Mg2Hg2SeS3 (Pm) was studied in DFT-PBEsol (remark: doubtful), where its orientationally averaged electronic relative permittivity εr,∞ equals 6.773 and its direction-averaged n(0) equals 2.603.

In2GaAsPSb (Cm, No. 8) (applied [100]–[010] shear of +1.12%) was studied in SOGGA, where its lowest zone-center optical phonon frequency (negative if imaginary) equals 43.41 cm^-1.

Within HISS, YZrInGa (P4mm, No. 99) (with the lattice vectors of ScZrInGa) (remark: doubtful) is found to have an average electron speed at the Fermi level of 4.568 10⁵ m/s.

Within DFT-r2SCAN, CaLaAsTe (R3m, No. 160) (with the lattice vectors of CaLaAsSe) is found to have a static k value of 16.4.